Calculated properties

formula & symmetry & case & functional & remark & result \\
\hline
monoclinic HfO2 & P21/c & Nb on Hf's site next to interstitial F, charge -2, spin 1, about C1 symmetry, nucleus: Nb with 7 O at 2.07 to 2.33 Å, part of the defect and with the most spin & DD-PBE0 on HSE06 geometries & - & N↑ − N↓ in the atom's Voronoi cell 1.470 electrons \\
amorphous In-Ga oxide (In:Ga = 1:5) & - & O atom (neighbours Ga at 1.86 Å (which has 4 O), Ga at 1.87 Å (4 O), Ga at 1.89 Å (4 O)), defect-free, quenched sample 5, 1 eV broadening, energy scale calibrated to ZnO's measured peak & r²SCAN with a full core hole & such values missed their lab check; a learned potential made the glass & O K-edge absorption onset at a cross section of 0.25 Mb 533.20 eV; center of mass of the O K-edge XAS spectrum between 528 and 548 eV 539.01 eV; energy of the 1st of 4 peaks in the oxygen K-edge X-ray absorption spectrum 534.6 eV; O K-edge XAS peak position (peak 2 of 4) 537.3 eV; position of the 3rd of 4 oxygen K-edge X-ray absorption peaks 540.1 eV; O K-edge XANES peak energy (peak 4 of 4) 546.5 eV \\
borophosphosilicate glass with a 3:2:14 molar ratio of boron to phosphorus to silicon (model composition Si$_{28}$B$_6$P$_4$O$_{75}$) & - & reaction Si-O + CH3OH → Si-OCH3 + H-O of one molecule with one Si-O bond, attack at the Si of one SiO4 unit, 1.62 Å bond taken as typical, leaving O shared by 2 Si with a bridging angle of 143° & transition-state theory on r²SCAN+rVV10 & not checked against measurements; the glass is a bond-switching model; may be several orders of magnitude too high; no tunnelling or back reaction & log10 rate coefficient (s⁻¹, molecule already at the bond, 25 °C) -12.0; log10(r/s⁻¹) for the per-bond rate r at 25 °C and an equilibrium gas pressure of 1 bar -22.8 \\
IrO$_2$/o-Hf$_{0.5}$Zr$_{0.5}$O$_2$/IrO$_2$ stack in short circuit ((001)-oriented Pca2_1 film, O-terminated (100) electrodes) & - & 8 cation planes thick, ordered alloy, rutile IrO2 strained to fit the film, abrupt single-domain model, polarization counted from cubic fluorite, with 1/2 O added for each outermost cation at its top interface, polarized toward the top interface, planes counted from the interface that the polarization points away from & r²SCAN+rVV10 & not checked against measurements; an electrode reconstructed & layer-averaged cation Bader charge (cation layer 7) 2.66 e; layer-averaged cation Bader charge (cation layer 8) 2.65 e \\
indium gallium zinc oxide & - & O recoil, layered Ga/Zn-ordered phase, axes b < a < c, first shell 3 In and 1 Zn, N = 182, 0 K, initial velocity ~3° off [$\bar{1}$00], 30° from the nearest neighbour bond, In atom 1.9 Å along the track at 1.1 Å impact parameter, one trajectory, recoil energy 17.2 eV & r²SCAN molecular dynamics & may be off, as a trajectory didn't conserve energy well & PKA kinetic energy at t = 3.12 fs 15.57 eV; PKA kinetic energy at t = 3.91 fs 14.47 eV; PKA kinetic energy at t = 5.5 fs 11.32 eV; PKA kinetic energy at t = 9.03 fs 7.10 eV; PKA kinetic energy at t = 12.33 fs 8.85 eV; PKA kinetic energy at t = 18.9 fs 5.81 eV \\
In-Ga-Zn oxide (amorphous, 4:1:1 metal atomic ratio) & - & Zn atom (neighbours O at 1.97, 2.09, 2.12 and 2.21 Å; H at 1.64 Å; nearest metal In at 2.79 Å; 1.64 Å from the defect) at interstitial H (charge -1; as H on metal; nearest metals Zn at 1.6 Å, In at 1.9 Å, Ga at 2.8 Å, In at 2.9 Å and Ga at 3.0 Å) & LAK on r²SCAN geometries & such values missed their lab check; a learned potential made the glass; usually not the lowest form at this charge; includes a lasting rearrangement of the glass & ⁶⁷Zn NMR quadrupolar coupling parameter C_Q 30.1 MHz; asymmetry parameter of the nuclear quadrupole interaction 0.84 \\
h-boron nitride & - & (C$_{N}$ + C$_{B}$) complex, at the measured lattice, charge -1, spin 1/2, about C2v symmetry, nucleus: B with 3 N at 1.44 to 1.45 Å, 2.49 Å from the atom with the most spin, mean of 2 alike & PBEsol on HSE06 geometries & - & ¹¹B Fermi contact term A$_{iso}$ 2.03 MHz; dipolar hyperfine coupling T of ¹¹B (A∥ = a$_{iso}$ + 2T) 2.18 MHz; C$_Q$(¹¹B) 3.17 MHz; N↑ − N↓ in the atom's Voronoi cell 0.033 electrons \\
Si(100)-(2×1) with a monolayer of hydrogen (one H on every dimerized Si) & - & reaction Si-H* + Ta(NMe2)5 → Si-NMe2* + TaH(NMe2)4 (ligand's swap with surface hydrogen), in-plane supercell area of 1.18 nm² & r²SCAN+rVV10 & - & TS bond length of the new Si-N bond 2.41 Å; TS bond length of the new Ta-H bond 2.84 Å; TS bond length of the scissile Si-H bond 1.52 Å; TS bond length of the scissile Ta-N bond 2.16 Å \\
bixbyite diindium trioxide & - & As$_{O}$, μ$_{tot}$(q = +2) = 1 μB, μ$_{tot}$(q = +1) = 0 μB & HISS & it has rearranged away from the named sites; one charge is never the lowest (negative U); such values missed their lab check & photoluminescence linewidth at 0 K for recombination of a conduction-band electron with the defect in charge state +2 0.44 eV \\
untwisted (0°) bilayer of CdCl$_2$ atop ZrSe$_2$ with the stacking sequence AbC AbC & - & site letters run upward, cations lowercase and anions uppercase, layers constrained to equal in-plane lattice constants & r²SCAN+rVV10 & not checked against measurements & Γ-point valence band edge referenced to the upper vacuum level -5.954 eV; projected weight of the highest-energy valence band state on layer 1 from the bottom 100 %; projected weight of the highest-energy valence band state on layer 2 from the bottom 0.00 %; vacuum-aligned CBM at M (top-side vacuum reference) -5.097 eV; share of the CBM partial charge density in layer 1 from the bottom 100 %; share of the CBM partial charge density in layer 2 from the bottom 0.00 % \\
wet-etch reaction in which HF in water breaks the Si-Si bond of silicon modeled as a Si(SiH$_3$)(OH)$_2$-SiH$_3$ cluster & - & no additional explicit waters, 1 M etchant, direct pathway without adduct formation & ωB97M-V/C-PCM//B3LYP-D4 & this method missed its lab check & Gibbs energy change ΔG for forming the prereaction complex from the separated reactants at 25 °C 4.5 kJ mol⁻¹; G$_{rel}$(TS) referenced to separated reactants, Si-F bond making, Si-Si bond breaking plus H transfer, 25 °C 154.5 kJ mol⁻¹; free energy of the product complex with respect to the isolated reactants at 25 °C -136.0 kJ mol⁻¹ \\
SiCl$_2$N(CH$_3$)$_2$ on the mixed silicon/titanium-terminated Ti$_5$Si$_3$ (0001) surface & - & - & rev-vdW-DF2 & this method missed its lab check; the program warned about an electronic state & formation energy relative to CH$_4$(g), NH$_3$(g), SiH$_4$(g), HCl(g) and H$_2$(g) -3.37 eV \\
interstitial Co in H-free amorphous SiOC at 9% C & - & charge +1, Fermi level at the gap centre, ⟨lowest-energy site⟩ averaged over the simulation cells & DD-PBE0 on r²SCAN geometries & not checked against measurements; the glass is a bond-switching model & insertion energy relative to an isolated Co atom -1.52 eV \\
bare (110)-oriented Mo & - & gain peak (mostly the umbrella of CH3 bonded to three Mo) in the infrared difference spectrum (after less before, reacting groups only, field normal to the surface, 20 cm-1 line width) of the step InMe3 → InMe2* + Me*, in-plane cell area of 1.1 nm² & r²SCAN+rVV10 & such values missed their lab check in r2SCAN+rVV10; the product may have lower forms & vibrational frequency in the harmonic approximation 1240 1/cm \\
gaseous SnMe3(acac) & - & name: (acetylacetonato)trimethyltin & G0W0@ωB97X-D3(BJ)//ωB97X-D3(BJ) & not checked against measurements & binding energy of occupied level 8, counted from the highest, with levels of like energy grouped 13.2 eV; binding energy of occupied level 9, counted from the highest, with levels of like energy grouped 13.4 eV; binding energy of occupied level 10, counted from the highest, with levels of like energy grouped 13.6 eV; binding energy of occupied level 11, counted from the highest, with levels of like energy grouped 13.9 eV; binding energy of occupied level 12, counted from the highest, with levels of like energy grouped 14.4 eV; binding energy of occupied level 13, counted from the highest, with levels of like energy grouped 14.6 eV \\
gallium monoarsenide & F$\bar{4}$3m, No. 216 & Si_As at the As core of the Lomer edge dislocation, Burgers vector 1/2⟨110⟩, line along ⟨110⟩, glide plane (001), core structure: 5/7 ring, one defect per 16.0 Å of line & HSE06 on r²SCAN geometries & the same calculation in r2SCAN missed its lab check in Si; includes the potential of a charged line, which depends on the cell; the crystal between the cell's cores is strongly sheared & binding energy to the dislocation (positive = attractive) at a Fermi level 0.28 eV above the VBM 0.83 eV; binding energy to the dislocation (positive = attractive) at a Fermi level 0.69 eV above the VBM 0.83 eV \\
nickel monosilicide & Pnma, No. 62 & randomly distributed Ru_Ni substitutional defects, concentration 12% on the nickel sublattice, 6.2 per 100 sites overall, frozen ions, orientationally averaged & LDA + Kubo-Greenwood on PBEsol geometries & a cell changed shape, which a film might not allow & electrical resistivity in the T → 0 limit 84.0 μΩ·cm; residual electrical resistivity normalized by defect concentration 13 μΩ cm per % of sites \\
(101) α-cristobalite SiO$_2$ with an OCH$_3$ density of 4.9 nm⁻² & - & one impact of a neutral 25 eV Ar atom, incident along the surface normal, path 2.00 Å from H at 1.9 Å above the top and 1.51 Å from H at 0.6 Å above the top, substrate at 0 K, depths relative to the highest host atom, positive downward & r²SCAN molecular dynamics & the total energy wasn't well conserved; one trajectory, not a mean & kinetic energy of the impinging particle at a simulation time of 1.2 fs 25.01 eV; kinetic energy of the impinging particle at a simulation time of 7.1 fs 24.96 eV; kinetic energy of the impinging particle at a simulation time of 13 fs 24.70 eV; kinetic energy of the impinging particle at a simulation time of 19 fs 24.05 eV; kinetic energy of the impinging particle at a simulation time of 25 fs 22.90 eV; kinetic energy of the impinging particle at a simulation time of 31.1 fs 21.45 eV \\
carborundum & F$\bar{4}$3m, No. 216 & N substituting for Si at the C core of a 90° Shockley partial, Burgers vector 1/6⟨112⟩, line along ⟨110⟩, glide plane (111), core structure: glide set, with the double-period reconstruction, one defect per 12.3 Å of line & r²SCAN & not checked against measurements & (+1/0) transition level above the bulk valence band maximum for the defect at the dislocation core 1.12 eV; (0/-1) transition level above the bulk valence band maximum for the defect at the dislocation core 1.55 eV; charge transition level ε(+1/0) in the bulk, relative to the VBM 1.35 eV \\
PtAl2 & Fm-3m & dissolved Li, rich limits set by the pure elements or spontaneous vacancies, ignoring other compounds & PBEsol on r²SCAN geometries & the same calculation in r2SCAN missed its lab check & equilibrium activation energy Q for diffusion via Al vacancies in the Pt-rich limit, measured from its lowest-energy site 2.12 eV; activation energy for Al-vacancy-mediated diffusion at equilibrium under Al-rich conditions, referenced to the most stable site 3.51 eV \\
reaction Pt(PF3)2* → Pt(PF3)* + PF3* on Si-terminated PtSi(011) (axes b < a < c) precovered with 10.1 Si per nm² & - & in-plane cell area 1.58 nm² & rev-vdW-DF2 & this method missed its lab check on clean surfaces' barriers & activation energy (E$_a$) relative to the adsorbed reactant state 0.49 eV; activation barrier for the back reaction starting from separately adsorbed products 0.25 eV \\
bare Ag(111) following bromine adsorption, 4.6 × 10¹⁴ cm⁻² Br added & - & removal of one surface atom as AgBr(g), surface area of 0.86 nm² per cell & r²SCAN+rVV10 & not checked against measurements; an upper bound & removal energy at the easiest site found, with any ligands taken from the surface 3.83 eV \\
hydroxylated hexagonal La2O3(0001), with 10.0 OH per nm² & - & surface O atom (bonded to 2 La, and to Hf of the adsorbate; 0.2 Å below the adsorbate-free surface's top heavy atom) beside the adsorbed product of the step O-H* + Hf(NEtMe)4 → O-Hf(NEtMe)3* + HNEtMe, coverage 0.83 per nm² & r²SCAN ΔSCF on r²SCAN+rVV10 geometries & its lab check passed, but had no case like this; one of several forms of this termination; the surface is metastable, as it has a lower form; the substrate's O line converged slowly; the product may have lower forms & O 1s initial-state shift vs. the substrate line 0.36 eV \\
hafnium(IV) carbide & Fm$\bar{3}$m, No. 225 & In diffusing by the vacancy mechanism, substitutional on the Hf site, paired with V_Hf & PBEsol on r²SCAN geometries & not checked against measurements; a lower resting form isn't counted & solute–vacancy binding enthalpy at 0 K (positive when the pair is bound) 1.89 eV \\
bilayer of SnSSe (S-Sn-Se from the bottom) on GaSe sliding from AbbA BaC to AbbA CbA stacking & - & site letters run upward, cations lowercase and anions uppercase, layers constrained to equal in-plane lattice constants & rev-vdW-DF2 & not checked against measurements; sensitive to the choice of valence shells & interlayer binding energy (in AbbA CbA stacking) 17.00 meV/Å²; barrier to slide out of AbbA CbA stacking 23.63 meV per unit cell; sliding barrier per area (out of AbbA CbA stacking) 1.919 meV/Å²; sliding barrier out of AbbA BaC stacking 13.65 meV per unit cell; peak interlayer shear stress (out of AbbA CbA stacking) 421 MPa \\
Cl-exchanged β-Si$_3$N$_4$(0001) (6.0 NH$_2$ and 6.0 NH per nm², 4.0 NH$_2$→Cl exchanges per nm²) & - & one impact of a neutral 25 eV Ar atom, incidence along the surface normal, impact parameter 1.45 Å with respect to Cl at height 0.3 Å and 1.65 Å with respect to H at depth 0.8 Å, surface temperature 0 K, depth counted downward from the top host atom & r²SCAN molecular dynamics & one trajectory, not a mean & projectile d$_{NN}$ (t = 41.4 fs) 1.84 Å; projectile d$_{NN}$ (t = 44.1 fs) 1.87 Å; projectile d$_{NN}$ (t = 96 fs) 2.30 Å; projectile d$_{NN}$ (t = 159.1 fs) 2.13 Å; projectile d$_{NN}$ (t = 202.6 fs) 2.49 Å; projectile d$_{NN}$ (t = 262.6 fs) 3.24 Å \\
4-atom Ir cluster on hydroxylated α-Al$_2$O$_3$(0001), with 15.3 bridging OH per nm² & - & lowest-lying isomer found, unreacted with the support & r²SCAN+rVV10 & this method missed its lab check; the intact adatom is only metastable & binding energy per atom relative to isolated adatoms (positive = bound) 2.65 eV; E$_{detach}$ (one atom to an isolated adatom) 3.96 eV \\
amorphous Ga-Zn oxide (Ga:Zn = 1:5) & - & O atom (neighbours Ga at 1.85 Å (which has 3 O), Ga at 1.93 Å (5 O), Zn at 2.10 Å (4 O), Zn at 2.20 Å (4 O); 2.34 Å from the defect) at an O vacancy with one H 2.4 Å away (charge 0; as H on metal; the missing O was bonded to 1 Ga and 3 Zn; the metals nearest to the vacant site are Ga at 1.7 Å, Zn at 2.1 Å, Zn at 2.1 Å, Zn at 2.5 Å and Ga at 3.2 Å) & HSE06 on r²SCAN geometries & a learned potential made the glass; this form is never the stable one in HSE06 & s contribution to the local spin moment in the PAW sphere 0.007 electrons; on-site p spin magnetisation within the PAW radius 0.064 electrons \\
Ta & Im-3m & He migration by the interstitial mechanism & r²SCAN+rVV10 + harmonic transition-state theory on rescaled r²SCAN geometries and vibrations & not checked against measurements; rough, as the barrier is comparable to kT & log10 of the diffusion coefficient in m²/s at 100 °C -8.5; log10 of the diffusion coefficient in m²/s at 400 °C -7.9; log10 of the diffusion coefficient in m²/s at 800 °C -7.6; Arrhenius activation energy E$_a$ of diffusion at 400 °C 0.11 eV; log10 of the diffusion pre-exponential factor D$_0$ (m²/s) at 400 °C -7.1 \\
initially clean rutile SnO$_2$(110) with 7.0 O atoms per nm² each replaced by 2 F atoms & - & surface area of 1.29 nm² per cell & rev-vdW-DF2//r²SCAN+rVV10 & a rebuilt layer, which a real surface needn't reach; sensitive to the slab's thickness & ΔE$_{vac}$ vs. the unmodified surface (referenced to the potential deep in the slab) 2.02 eV \\
Sr/W-codoped Hf$_{0.5}$Zr$_{0.5}$O$_2$ in the antipolar Pbca phase, 3.12 cation% Sr and 3.12 cation% W & - & relaxed lattice parameters and positions (zero stress), one Hf$_{15}$Zr$_{15}$SrWO$_{64}$ SQS, no configurational averaging & r²SCAN+rVV10 & not checked against measurements & shortest edge length of the pseudo-cubic unit cell 5.024 Å; intermediate axis length of the pseudocubic unit cell 5.080 Å; longest cell edge in the pseudocubic setting 5.245 Å \\
one Ar atom + pristine 1L-WSe$_2$ (1H phase, no substrate) & - & - & rev-vdW-DF2 on r²SCAN+rVV10 geometries & r2SCAN+rVV10 missed its lab check on the few such cases measured; bonds of the sheet break open; new bonds form within the sheet; assumes that the spin changes freely; partly strain, at r2SCAN+rVV10's lattice constant & activation energy for permeation from the physisorbed state 9.97 eV; activation energy E$_a$ from the in-pore minimum to the highest point of the crossing path 0.134 eV \\